{"formula": "chalcopyrite BeSiN₂", "xc": "DFT-HSE06", "remark": "doubtful", "hole effective mass (harmonic mean over directions) [mₑ]": 0.658}
{"formula": "orthorhombic TaBa₂RbO₅", "sg": "Immm", "xc": "r2SCAN-L", "remark": "doubtful", "hole effective mass (harmonic mean over directions) [mₑ]": 3.409}
{"formula": "trigonal PbLa₂I₂", "sg": "P3̄m1", "xc": "DFT (LDA)", "remark": "doubtful: the gap is so narrow that the bands may be inverted", "hole effective mass (harmonic mean over directions) [mₑ]": 0.650}
{"formula": "WO2Cl2", "sg": "Cc", "xc": "DFT-r2SCAN", "remark": "doubtful", "hole effective mass (harmonic mean over directions) [mₑ]": 2.322}
{"formula": "tetragonal ordered CdS₀.₅Te₀.₅", "sg": "I4̄2d", "xc": "DFT-PBEsol", "hole effective mass (harmonic mean over directions) [mₑ]": 0.192, "VRH shear modulus G [GPa]": 15.55, "E_Hill [GPa]": 42.32, "C11 [GPa]": 62.63, "C12 [GPa]": 44.09, "C13 [GPa]": 44.66}
{"formula": "Ag2HfS2Te", "sg": "C2/m", "xc": "DFT-r2SCAN", "hole effective mass (harmonic mean over directions) [mₑ]": 0.360}
{"formula": "trigonal In₅AlSb₆", "sg": "P31m", "xc": "DFT-r2SCAN", "hole effective mass (harmonic mean over directions) [mₑ]": 0.067, "VRH shear modulus G [GPa]": 23.90, "E_Hill [GPa]": 61.06, "energy of mixing ΔE_mix (reference states: InSb and AlSb, both in space group P63mc) [meV atom⁻¹]": 1.537, "Poisson's ratio (Voigt–Reuss–Hill average)": 0.278, "theoretical Vickers hardness (Hv, empirical model) [GPa]": 3.609}
{"formula": "monoclinic ordered HgAl₂.₅In₁.₅Sb₄Te", "sg": "Pm", "xc": "DFT-r2SCAN", "hole effective mass (harmonic mean over directions) [mₑ]": 0.134, "energy of mixing ΔE_mix (reference states: HgIn₄Sb₄Te and HgAl₄Sb₄Te, both in space group R3m) [meV atom⁻¹]": 5.418}
{"formula": "tetragonal Nb₂TaSr₄LiO₁₂", "sg": "I4/mmm", "xc": "DFT-r2SCAN", "remark": "doubtful", "hole effective mass (harmonic mean over directions) [mₑ]": 1.337}
{"formula": "monoclinic ordered Mg₀.₅Cd₀.₂₅Hg₀.₂₅Se₀.₂₅Te₀.₇₅", "sg": "Pm", "xc": "vdW-DF3-opt2", "hole effective mass (harmonic mean over directions) [mₑ]": 0.333, "energy of mixing ΔE_mix (reference states: Mg₂Cd₂SeTe₃ and Mg₂Hg₂SeTe₃, both in space group Pm) [meV atom⁻¹]": 0.357}
{"formula": "BaZnSe2", "sg": "P42/m", "xc": "DFT-r2SCAN", "hole effective mass (harmonic mean over directions) [mₑ]": 0.703}
{"formula": "tetragonal ordered LiBr₀.₅I₀.₅", "sg": "I4̄2d", "xc": "r2SCAN+D4", "hole effective mass (harmonic mean over directions) [mₑ]": 1.471}
{"formula": "Be4SO3", "sg": "Imma", "xc": "DFT-r2SCAN", "hole effective mass (harmonic mean over directions) [mₑ]": 0.821, "median optical transition energy [eV]": 10.91}
{"formula": "monoclinic GaCd₂CuTeS₃", "sg": "Cm", "xc": "DFT-r2SCAN", "hole effective mass (harmonic mean over directions) [mₑ]": 0.454, "energy of mixing ΔE_mix (reference states: CuCd₂GaTe₄ and CuCd₂GaS₄, both in space group I4̄2m) [meV atom⁻¹]": 29.35}
{"formula": "monoclinic HfSSe", "sg": "C2/m", "case": "atomically thin sheet, 2 layers", "xc": "mTASK", "hole effective mass (harmonic mean over directions) [mₑ]": 0.243}
{"formula": "Ba3SrTaNbO9", "sg": "P3m1", "xc": "OFR2", "hole effective mass (harmonic mean over directions) [mₑ]": 1.831}
{"formula": "orthorhombic CdZn₂PbSSe₃", "sg": "Pmm2", "xc": "DFT-r2SCAN", "hole effective mass (harmonic mean over directions) [mₑ]": 0.688}
{"formula": "monoclinic ordered Zr₀.₆Ti₀.₄S₂", "sg": "C2/m", "case": "atomically thin sheet, 2 layers", "xc": "rVV10", "hole effective mass (harmonic mean over directions) [mₑ]": 0.241}
{"formula": "monoclinic GaAl₅PAs₂Sb₃", "sg": "Cm", "xc": "DFT-r2SCAN", "hole effective mass (harmonic mean over directions) [mₑ]": 0.221, "energy of mixing ΔE_mix (reference states: Ga₆PAs₂Sb₃ and Al₆PAs₂Sb₃, both in space group Cm) [meV atom⁻¹]": 9.954}
{"formula": "monoclinic ZnCa₂NAs", "sg": "P2₁/m", "xc": "N12", "hole effective mass (harmonic mean over directions) [mₑ]": 0.187}
{"formula": "HfSiO4", "sg": "I41/amd", "xc": "DFT-HSE06", "hole effective mass (harmonic mean over directions) [mₑ]": 2.280}
{"formula": "orthorhombic ordered Cs₀.₅K₀.₅MgSb₀.₅As₀.₅", "sg": "Imm2", "xc": "AM05", "hole effective mass (harmonic mean over directions) [mₑ]": 0.538}
{"formula": "monoclinic ZrKSe₂F", "sg": "P2₁/m", "xc": "r2SCAN+SOC", "remark": "doubtful", "hole effective mass (harmonic mean over directions) [mₑ]": 0.469}
{"formula": "TaPtAl", "sg": "F-43m", "xc": "DFT-PBEsol", "hole effective mass (harmonic mean over directions) [mₑ]": 0.203, "VRH shear modulus G [GPa]": 83.89, "E_Hill [GPa]": 219.2, "C11 [GPa]": 274.1, "C12 [GPa]": 146.2}
{"formula": "NbOBr2", "sg": "P-1", "case": "sheet, 1 layer", "xc": "r2SCAN+D3(BJ)", "remark": "doubtful", "hole effective mass (harmonic mean over directions) [mₑ]": 4.527}
{"formula": "rhombohedral V₂Ca₃O₈", "sg": "R3̄m", "xc": "HLE17", "remark": "doubtful", "hole effective mass (harmonic mean over directions) [mₑ]": 2.415}
{"formula": "tetragonal Ga₂SrS₄", "sg": "I422", "xc": "HSE12", "hole effective mass (harmonic mean over directions) [mₑ]": 0.809}
{"formula": "monoclinic Ga₃Al₃NP₃As₂", "sg": "Pm", "xc": "mTASK", "hole effective mass (harmonic mean over directions) [mₑ]": 0.297}
{"formula": "monoclinic ordered Hf₀.₅Zr₀.₅SnS₄", "sg": "C2/m", "xc": "optB88-vdW", "remark": "doubtful: the gap is so narrow that the bands may be inverted", "hole effective mass (harmonic mean over directions) [mₑ]": 0.697}
{"formula": "tetragonal Al₂InVSr₂S₈", "sg": "P4̄2m", "xc": "DFT-r2SCAN", "remark": "doubtful", "hole effective mass (harmonic mean over directions) [mₑ]": 1.463}
{"formula": "trigonal Hf₃S₅Te", "sg": "P31m", "case": "atomically thin sheet, 2 layers", "xc": "rVV10", "hole effective mass (harmonic mean over directions) [mₑ]": 0.266}
{"formula": "tetragonal ordered Mg₀.₅Zn₀.₅Ge₀.₅Si₀.₅As₂", "sg": "I4̄", "xc": "MS1", "hole effective mass (harmonic mean over directions) [mₑ]": 0.213, "energy of mixing ΔE_mix (reference states: Zn₂GeSiAs₄ and Mg₂GeSiAs₄, both in space group I4̄) [meV atom⁻¹]": 12.90}